Simulation summary

formula; system; theory; remark; log10 of the equilibrium fractional coverage by the intact molecule at 250 °C, ignoring reactions
bare Mo(110); "Mo(CO)6 adsorbed on a full inhibitor layer of methanesulfonic acid (bound by MeSO3H → CH3SO3* + ½ H2; 5.9 per nm²), less one molecule per cell,, 1.54 nm² cell, gas at 10 Pa"; transition-state theory on rev-vdW-DF2//r2SCAN+rVV10; "not checked against measurements; the reference layer relaxed to a lower form; with estimated vibrations"; -9.6